According to DFT (r2SCAN), orthorhombic SrAl$_3$ (Pmmn) has a reflectance (450 nm) of 65 %, a reflectance (550 nm) of 62 %, a reflectance (633 nm) of 61 % and a reflectance (650 nm) of 61 %.